Simulation summary

a-GaZnO (Ga:Zn = 5:1), Ga atom (bonded to 4 O; 3.47 Å from the defect) at interstitial H (charge -1; as a hydroxyl; nearest metals Ga at 2.5 Å, Ga at 2.8 Å, Ga at 2.8 Å, Ga at 2.8 Å and Zn at 3.2 Å) by r2SCAN meta-GGA (remark: such values missed their lab check; a learned potential made the glass; metals trap two of the electrons) -> ⁷¹Ga quadrupole coupling C_Q (eQV_zz/h) 24.5 MHz, η (EFG) 0.69
a-InGaO (In:Ga = 1:1), O atom (bonded to 3 Ga; to 1 In and 3 Ga without the defect; 1.82 Å from the defect) at an O vacancy (charge +2; the missing O was bonded to 2 In and 2 Ga; nearest metals Ga at 2.0 Å, Ga at 2.1 Å, In at 2.4 Å, In at 2.5 Å and Ga at 3.2 Å) by r2SCAN meta-GGA (remark: such values missed their lab check; a learned potential made the glass) -> electric quadrupole coupling constant C_Q of the O-17 nucleus -5.13 MHz, η (EFG) 0.81
rutile TiO2 with 1 Gd for Ti and 1 Ta for Ti in 16 formula units, lowest arrangement found, stress-free, space group Cm, the ideal rutile cell's axes a ≤ b by PBEsol on r2SCAN+rVV10 geometries (remark: not checked against measurements; the rutile cell can't hold a distortion that may lower it) -> average a-axis dynamical effective charge of tantalum 7.40 e, site-averaged b-axis Born effective charge of tantalum 7.40 e, avg. Ta Born effective charge (BEC, cc component) 8.56 e, average a-axis dynamical effective charge of oxygen -3.04 e, site-averaged b-axis Born effective charge of oxygen -3.04 e, avg. O Born effective charge (BEC, cc component) -3.61 e
one N atom on a suspended, one-atom-thick h-BN sheet with a divacancy by r2SCAN+rVV10 (remark: not checked against measurements; roughly relaxed, and needn't be a minimum or a saddle) -> E_rel at the neck of the widest channel, free-atom reference -5.26 eV